Calculated properties

HSE06-D3(BJ)//r²SCAN+rVV10 with a ωB97M-V cluster correction run on Si0.5Ge0.5(100)-(2×1) with one Cl per dimer atom, etch step Cl2(g) → Cl (held as an anion, near the surface but with no covalent bond to it) + Cl (on its neighbour Si and a further Ge), with the surface's Si-Ge parted (the first reaction of Cl2 near the Si-Si back bond of (*Ge)(*Si)SiCl2; once the site has reacted with 1 Cl2), cell area 1.22 nm² (remark: not checked against measurements; includes the strain of a crowded layer; one random arrangement of the alloy) finished: binding energy of the reactant on the surface before reaction (negative if bound) = -0.21 eV, E(product) − E(separated reactants) = 0.70 eV
G0W0@ωB97X-D3(BJ)//ωB97X-D3(BJ) run on gaseous SiMe3(Me-amd), name: (N,N'-dimethylacetamidinato)trimethylsilane (remark: not checked against measurements) finished: IE of occupied level 16, numbered from the top with degenerate levels merged = 21.2 eV, IE of occupied level 17, numbered from the top with degenerate levels merged = 21.7 eV, IE of occupied level 18, numbered from the top with degenerate levels merged = 22.8 eV, IE of occupied level 19, numbered from the top with degenerate levels merged = 23.6 eV, IE of occupied level 20, numbered from the top with degenerate levels merged = 26.7 eV, IE of occupied level 21, numbered from the top with degenerate levels merged = 28.9 eV
r²SCAN on HSE06 geometries run on sinoite (Si2N2O), B(Si)–O(N) complex, charge state -1, total spin 1/2, approximate point group C1 (remark: this charge is never the stable one) finished: net spin magnetization summed over all B sites = 0.49 electrons, net spin magnetization summed over all N sites = 0.17 electrons, net spin magnetization summed over all O sites = 0.14 electrons, net spin magnetization summed over all Si sites = 0.19 electrons
PBEsol ΔSCF on r²SCAN+rVV10 geometries run on TiO2(101) (anatase, clean surface), surface Ti atom (bonded to 5 O and H, and to C of the adsorbate; 0.7 Å below the adsorbate-free surface's top heavy atom) beside intact adsorbed AlEt3, coverage = 0.86/nm2 (remark: its lab check passed, but had no case like this; its calibration, in a metal, may not carry over; at best metastable, as a reacted form is lower; less sure, as electrons probably drifted into a level that the hole pulls down; less sure for a transition metal in a compound) finished: Ti 2p3/2 core-level binding energy (CLBE, from the surface's pre-adsorption vacuum level, aligned to one measured peak) = 462.73 eV